Calculated properties

NbCrCa2O6 (P21/c, No. 14)
functional: PBEsol
remark: not the ground state
minimum optical phonon frequency ω_min at the Γ point (imaginary modes negative): 113.2 cm^-1

AuCoS2 (P2/c)
functional: MACE-MPA-0 (machine-learned potential)
minimum optical phonon frequency ω_min at the Γ point (imaginary modes negative): 52.04 cm^-1

BaPt2InSn (P21/m)
functional: PBEsol
minimum optical phonon frequency ω_min at the Γ point (imaginary modes negative): 39.50 cm^-1

YCo2Ge2 (P4/nmm)
functional: PBEsol
minimum optical phonon frequency ω_min at the Γ point (imaginary modes negative): 84.27 cm^-1

ZnAlSbTe (R3m)
functional: PBEsol
minimum optical phonon frequency ω_min at the Γ point (imaginary modes negative): 43.79 cm^-1

Ru6Nb5Ta (Immm, No. 71)
functional: MACE-MPA-0 (machine-learned potential)
minimum optical phonon frequency ω_min at the Γ point (imaginary modes negative): 80.24 cm^-1

Ni8InSn2 (Immm)
functional: PBEsol
minimum optical phonon frequency ω_min at the Γ point (imaginary modes negative): 102.5 cm^-1

Mn3C2 (R-3c, No. 167)
functional: PET-OMat-S (machine-learned potential)
minimum optical phonon frequency ω_min at the Γ point (imaginary modes negative): 147.8 cm^-1

AlGa3P2Sb2 (R3m, No. 160)
functional: SevenNet-0 (machine-learned potential)
minimum optical phonon frequency ω_min at the Γ point (imaginary modes negative): 28.17 cm^-1

Ti3MoGa2 (Cmmm)
functional: PET-OMAD-S (machine-learned potential)
minimum optical phonon frequency ω_min at the Γ point (imaginary modes negative): 89.54 cm^-1

SnOsNbLi (F-43m, No. 216)
functional: PBEsol
minimum optical phonon frequency ω_min at the Γ point (imaginary modes negative): 176.9 cm^-1

CuY2Te (Cmcm, No. 63)
functional: PBEsol
minimum optical phonon frequency ω_min at the Γ point (imaginary modes negative): 46.63 cm^-1

CuRh3 (R-3m, No. 166)
functional: MACE-MPA-0 (machine-learned potential)
minimum optical phonon frequency ω_min at the Γ point (imaginary modes negative): 85.70 cm^-1

InCo2Hf2 (P4/mbm, No. 127)
functional: PBEsol
minimum optical phonon frequency ω_min at the Γ point (imaginary modes negative): 79.41 cm^-1

Al2Nb3ZrC2 (P3m1, No. 156)
functional: PET-OMAD-S (machine-learned potential)
minimum optical phonon frequency ω_min at the Γ point (imaginary modes negative): 76.45 cm^-1

Mn2SSe2 (R-3m, No. 166)
functional: r2SCAN+rVV10
minimum optical phonon frequency ω_min at the Γ point (imaginary modes negative): 64.30 cm^-1

Cu3Ca (R-3m, No. 166)
functional: PBEsol
minimum optical phonon frequency ω_min at the Γ point (imaginary modes negative): 75.73 cm^-1

SrBa2S3 (P-3m1, No. 164)
functional: AM05
minimum optical phonon frequency ω_min at the Γ point (imaginary modes negative): 66.61 cm^-1

Fe5Mn2 (P-1, No. 2)
functional: MEAM (force field)
minimum optical phonon frequency ω_min at the Γ point (imaginary modes negative): 110.6 cm^-1

La3P2S (P-3m1, No. 164)
functional: MACE-MPA-0 (machine-learned potential)
minimum optical phonon frequency ω_min at the Γ point (imaginary modes negative): 75.04 cm^-1

Mn4HfAs2 (P42/mnm, No. 136)
functional: MACE-MPA-0 (machine-learned potential)
minimum optical phonon frequency ω_min at the Γ point (imaginary modes negative): 53.78 cm^-1

MgK2GeSe4 (I-42m, No. 121)
functional: MACE-MPA-0 (machine-learned potential)
minimum optical phonon frequency ω_min at the Γ point (imaginary modes negative): 41.02 cm^-1

Al5NiPt3 (P3m1, No. 156)
functional: PET-OMat-S (machine-learned potential)
minimum optical phonon frequency ω_min at the Γ point (imaginary modes negative): 37.19 cm^-1

FeVTa6 (I4/mmm, No. 139)
functional: PBEsol
minimum optical phonon frequency ω_min at the Γ point (imaginary modes negative): 102.4 cm^-1